Calculated properties

When the (010) surface of Ni2GeSi in Pmn21 (16.0 Å film) is calculated with PBEsol, the electronic density of states near the Fermi level (within about 0.2 eV) is 0.449 states/eV per atom.
We ran PBE+D3(BJ) on the (110) surface of orthorhombic Sr2Ge in Pnma (6.6 Å film) (remark: doubtful: it includes the strain energy of another functional's geometry) and found that its surface formation energy is 0.9 J/m^2.
When Ni substituting for Zn in MgZnO2 in Pmn21 (1 in 8) is calculated with PBE, the net magnetic moment of the simulation cell (spin only) is 1.999 μ_B and the highest spin magnetic moment among all atomic sites is 1.563 μ_B.
When a (001) slab of MoAlB MAB phase (6.2-Å-thick slab) is calculated with PBEsol, the average nearest-neighbour interatomic distance is 2.152 Å, the geometric slab thickness excluding atomic radii is 4.856 Å and the separation of the closest pair of atoms is 1.757 Å.
We ran WC on SnSi2Ge3C6 in Cm (remark: doubtful: it includes the strain energy of another functional's geometry) and found that its enthalpy of formation is 0.3 eV/atom.
When diamond-cubic Ge in Fd-3m, #227 is calculated with r²SCAN+rVV10, the calculated max. energy gap near EF is 0.449 eV and the calculated energy gap between occupied and unoccupied states is 0.449 eV.
When Al6AsP2Sb3 in Cm, #8 is calculated with PBEsol, the atomic volume is 25 Å³ per atom.
We ran PBE+D2 on Li4NH in I41/a, #88 and found that its calculated minimum vertical band gap is 2.424 eV.
When a (110) film of InAs (about 9 Å thick, with Sb for the outermost As) is calculated with RPBE+D3(BJ), the EA is 3.7 eV.
We ran WC on a (11-20)-oriented film of Ga2NAs (approximately 7 Å thick, indexed in the unit cell of the ordered structure) and found that its calculated band gap is 0.6 eV.
We ran PBE0@PBE on a (100) slab of Ba2SnPbO6 in I4/m, #87 (5.9-Å-thick slab) (remark: doubtful: differences from other cells or methods may come from unequal k-meshes, smearings or other settings) and found that its calculated band gap is 3.2 eV.
We ran PBE on Ga6Al12P3Si2As13 in P31m, #157 (closely spaced dopants) (remark: doubtful: it includes the strain energy of another functional's geometry) and found that its pair interaction energy E_int (negative values indicate attraction) is -0.253 eV.
We ran r²SCAN on a (100) slab of SrBiO2Cl in Cmcm, #63 (8.5-Å-thick slab) and found that its surface formation energy is 1.0 J/m^2.
When MgSc4In2HfO12 in C2, #5 is calculated with WC, the enthalpy of formation is -2.9 eV/atom.
We ran PBEsol on rhombohedral perovskite LaGaO3 and found that its enthalpy of formation is -2.8 eV/atom.
We ran PBEsol on a Zn-on-Al substitution in fluorite-type Al2Cu (sublattice concentration 1/16) (remark: doubtful) and found that its substitution energy E_sub is 0.5 eV.
When a Zr-on-In substitution in CdIn2O4 in I41/amd, #141 (sublattice concentration 1/8) is calculated with PBEsol (remark: doubtful: it includes the strain energy of another functional's geometry), the substitution energy E_sub is -4.3 eV.
When 2H-AgCoO2 in P63/mmc, #194 is calculated with PBEsol, the a-axis length is 2.843 Å, the cell length c is 12.24 Å, the ρ_calc is 7.706 g/cc, the average nearest-neighbour interatomic distance is 1.949 Å and the separation of the closest pair of atoms is 1.894 Å.
When the (001) surface of pyrite-type NiS2 in Pa-3 (5.5 Å film) is calculated with PBE, the work function is 4.8 eV.
We ran PBE on a (010) slab of InAlGa2P4 in Cm, #8 (9.9-Å-thick slab) and found that its ionization potential is 5.4 eV.
We ran PBEsol on a (110) slab of CsCl-type FeAl (10.3-Å-thick slab) and found that its average nearest-neighbour interatomic distance is 2.445 Å, its geometric slab thickness excluding atomic radii is 8.587 Å and its separation of the closest pair of atoms is 2.383 Å.
When an Al-on-Cd substitution in CdZnNbVO7 in P1, #1 (sublattice concentration 1/4) is calculated with PBE (remark: doubtful), the highest spin magnetic moment among all atomic sites is 0.612 μ_B.
We ran PBE on a Te-on-Br substitution in LiBr in I4/mmm, #139 (+2% biaxial strain in the (001) plane, 1/16 doping) and found that its a-axis length is 3.973 Å, its cell length c is 5.486 Å, its mean dopant-site bond length (CN = 6) is 2.900 Å and its relative change in volume per atom is 1.059 %.
We ran SCAN on Se substituting for S (site 4 of 4) in WMo3S8 in Pmm2 (1 in 16) and found that its calculated max. energy gap near EF is 0.981 eV and its calculated energy gap between occupied and unoccupied states is 0.981 eV.